Simulation summary

Crystal; Space group; Theory; Remark; Result
trigonal TlGeSbBr₆; P312; GGA-PBEsol; -; "elastic stiffness coefficient c13 12.44 GPa; elastic stiffness coefficient c33 14.19 GPa; elastic stiffness coefficient c44 7.11 GPa; ν (Hill average) 0.355; polycrystalline longitudinal sound velocity 2.192 km s⁻¹; shear sound speed (polycrystalline) 1.038 km s⁻¹"
MoPd3; I4/mmm; r2SCAN meta-GGA; -; "elastic stiffness coefficient c13 180.4 GPa; elastic stiffness coefficient c33 321.3 GPa; elastic stiffness coefficient c44 127.2 GPa; ν (Hill average) 0.319; polycrystalline longitudinal sound velocity 5.542 km s⁻¹; shear sound speed (polycrystalline) 2.858 km s⁻¹"
CoPd5; P-62m; GGA-PBEsol; -; "elastic stiffness coefficient c13 147.0 GPa; elastic stiffness coefficient c33 321.1 GPa; elastic stiffness coefficient c44 40.81 GPa; largest local magnetic moment (spin contribution) 2.218 μB; ν (Hill average) 0.368; polycrystalline longitudinal sound velocity 4.938 km s⁻¹"
ZnIn2SnP4; I-42m; GGA-PBEsol; -; "elastic stiffness coefficient c13 54.00 GPa; elastic stiffness coefficient c33 102.5 GPa; elastic stiffness coefficient c44 47.67 GPa; ν (Hill average) 0.280; polycrystalline longitudinal sound velocity 5.003 km s⁻¹; shear sound speed (polycrystalline) 2.765 km s⁻¹"
PdCd2; P-3m1; HSE06 hybrid DFT; -; "elastic stiffness coefficient c13 58.67 GPa; elastic stiffness coefficient c33 128.6 GPa; elastic stiffness coefficient c44 18.46 GPa; ν (Hill average) 0.395; polycrystalline longitudinal sound velocity 3.101 km s⁻¹; shear sound speed (polycrystalline) 1.291 km s⁻¹"
hexagonal TaAu₂; P6/mmm; GGA-PBEsol; -; "elastic stiffness coefficient c13 114.6 GPa; elastic stiffness coefficient c33 420.3 GPa; elastic stiffness coefficient c44 41.10 GPa; ν (Hill average) 0.352; polycrystalline longitudinal sound velocity 4.064 km s⁻¹; shear sound speed (polycrystalline) 1.943 km s⁻¹"
ZrRh2Ag; P4/mmm; HSE06 hybrid DFT; -; "elastic stiffness coefficient c13 159.0 GPa; elastic stiffness coefficient c33 281.2 GPa; elastic stiffness coefficient c44 109.9 GPa; ν (Hill average) 0.301; polycrystalline longitudinal sound velocity 5.363 km s⁻¹; shear sound speed (polycrystalline) 2.860 km s⁻¹"
trigonal CsLiCdO₂; P3m1; GGA-PBEsol; -; "elastic stiffness coefficient c13 50.12 GPa; elastic stiffness coefficient c33 112.3 GPa; elastic stiffness coefficient c44 26.57 GPa; ν (Hill average) 0.312; polycrystalline longitudinal sound velocity 4.029 km s⁻¹; shear sound speed (polycrystalline) 2.108 km s⁻¹"
rhombohedral Cd₂Zn₂S₃Se; R3m; GGA-PBEsol; -; "elastic stiffness coefficient c13 44.27 GPa; elastic stiffness coefficient c33 116.2 GPa; elastic stiffness coefficient c44 19.28 GPa; ν (Hill average) 0.344; polycrystalline longitudinal sound velocity 4.433 km s⁻¹; shear sound speed (polycrystalline) 2.162 km s⁻¹"
tetragonal WRuNi₂; I4/mmm; GGA-PBEsol; -; "elastic stiffness coefficient c13 218.4 GPa; elastic stiffness coefficient c33 397.6 GPa; elastic stiffness coefficient c44 172.4 GPa; Drude plasma energy ħω_p averaged over directions 4.184 eV; ωp (basal plane) 4.207 eV; intraband plasma frequency ωp (E ∥ c) 4.136 eV"
hexagonal Hf₂CrN; P6₃/mmc; GGA-PBEsol; not the ground state; "elastic stiffness coefficient c13 69.94 GPa; elastic stiffness coefficient c33 290.1 GPa; elastic stiffness coefficient c44 75.51 GPa; largest local magnetic moment (spin contribution) 2.066 μB; ν (Hill average) 0.251; polycrystalline longitudinal sound velocity 4.838 km s⁻¹"
trigonal Mo₃S₅Se; P3m1; rVV10; -; "elastic stiffness coefficient c13 16.36 GPa; elastic stiffness coefficient c33 52.35 GPa; elastic stiffness coefficient c44 15.08 GPa; ν (Hill average) 0.241"
tetragonal Ti₃CoRh₂; P4/mmm; GGA-PBEsol; -; "elastic stiffness coefficient c13 167.1 GPa; elastic stiffness coefficient c33 264.3 GPa; elastic stiffness coefficient c44 60.72 GPa; largest local magnetic moment (spin contribution) 0.640 μB; ν (Hill average) 0.364; polycrystalline longitudinal sound velocity 5.841 km s⁻¹"
InAlSi2; P4/mmm; GGA-PBEsol; -; "elastic stiffness coefficient c13 56.72 GPa; elastic stiffness coefficient c33 55.70 GPa; elastic stiffness coefficient c44 6.50 GPa; ν (Hill average) 0.430; polycrystalline longitudinal sound velocity 3.983 km s⁻¹; shear sound speed (polycrystalline) 1.391 km s⁻¹"
rhombohedral KRhSSe; R3m; GGA-PBEsol; -; "elastic stiffness coefficient c13 37.48 GPa; elastic stiffness coefficient c33 86.39 GPa; elastic stiffness coefficient c44 26.32 GPa; ν (Hill average) 0.289; polycrystalline longitudinal sound velocity 4.596 km s⁻¹; shear sound speed (polycrystalline) 2.504 km s⁻¹"
tetragonal Ba₂ZnIn; P4/mmm; HSE06 hybrid DFT; -; "elastic stiffness coefficient c13 14.52 GPa; elastic stiffness coefficient c33 37.04 GPa; elastic stiffness coefficient c44 20.02 GPa; ν (Hill average) 0.209; polycrystalline longitudinal sound velocity 2.912 km s⁻¹; shear sound speed (polycrystalline) 1.765 km s⁻¹"
trigonal Ga₃Al₂BN₆; P3m1; GGA-PBEsol; -; "elastic stiffness coefficient c13 94.14 GPa; elastic stiffness coefficient c33 479.8 GPa; elastic stiffness coefficient c44 94.41 GPa; ν (Hill average) 0.348; theoretical Vickers hardness (Hv, empirical model) 10.54 GPa; polycrystalline longitudinal sound velocity 7.852 km s⁻¹"
hexagonal TiGaB; P6̄m2; DFT-LDA; -; "elastic stiffness coefficient c13 82.88 GPa; elastic stiffness coefficient c33 274.8 GPa; elastic stiffness coefficient c44 143.2 GPa; ν (Hill average) 0.238; polycrystalline longitudinal sound velocity 7.381 km s⁻¹; shear sound speed (polycrystalline) 4.328 km s⁻¹"
hexagonal CsRbLa₂O₄; P6̄m2; GGA-PBEsol; -; "elastic stiffness coefficient c13 32.25 GPa; elastic stiffness coefficient c33 105.6 GPa; elastic stiffness coefficient c44 17.32 GPa; ν (Hill average) 0.305; polycrystalline longitudinal sound velocity 4.414 km s⁻¹; shear sound speed (polycrystalline) 2.336 km s⁻¹"
tetragonal Cu₂ZnBr₄; P4̄2m; AM05; -; "elastic stiffness coefficient c13 21.64 GPa; elastic stiffness coefficient c33 31.36 GPa; elastic stiffness coefficient c44 16.88 GPa; ν (Hill average) 0.316; polycrystalline longitudinal sound velocity 2.837 km s⁻¹; shear sound speed (polycrystalline) 1.472 km s⁻¹"
V2TeSe3; P-3m1; rVV10; -; "elastic stiffness coefficient c13 20.02 GPa; elastic stiffness coefficient c33 41.09 GPa; elastic stiffness coefficient c44 13.40 GPa; highest phonon frequency at q = 0 for the cell used in the calculation 301.2 1/cm; largest local magnetic moment (spin contribution) 1.202 μB; ν (Hill average) 0.252"
tetragonal Li₂Be₂PSb; P4mm; GGA-PBEsol; -; "elastic stiffness coefficient c13 22.97 GPa; elastic stiffness coefficient c33 89.77 GPa; elastic stiffness coefficient c44 33.00 GPa; ν (Hill average) 0.282; polycrystalline longitudinal sound velocity 5.149 km s⁻¹; shear sound speed (polycrystalline) 2.837 km s⁻¹"
Ni2CuPb; I4/mmm; DFT-LDA; -; "elastic stiffness coefficient c13 162.9 GPa; elastic stiffness coefficient c33 199.2 GPa; elastic stiffness coefficient c44 64.83 GPa; ν (Hill average) 0.387; polycrystalline longitudinal sound velocity 4.323 km s⁻¹; shear sound speed (polycrystalline) 1.858 km s⁻¹"
Pb6CdSTe6; R3m; GGA-PBEsol; -; "elastic stiffness coefficient c13 37.99 GPa; elastic stiffness coefficient c33 66.42 GPa; elastic stiffness coefficient c44 29.19 GPa; ν (Hill average) 0.306; polycrystalline longitudinal sound velocity 3.063 km s⁻¹; shear sound speed (polycrystalline) 1.619 km s⁻¹"